Calculated properties

DD-PBE0 on HSE06 geometries gives the Zn(Si)-Ni(i) complex in silicon (q = 0, S = 1, approx. C3v) (remark: the ground state is unsure) a net spin on all the Ni atoms of 0.61 electrons, a net spin on all the Si atoms of 1.21 electrons and a net spin on all the Zn atoms of 0.17 electrons.
DD-PBE0 on HSE06 geometries gives a Ni(Ti) center in anatase (titanium dioxide) (net charge +1, electron spin 1/2, roughly Cs local symmetry) (remark: a lower, rearranged state exists) a net spin on all the Ni atoms of 0.00 electrons, a net spin on all the O atoms of 1.03 electrons and a net spin on all the Ti atoms of -0.03 electrons.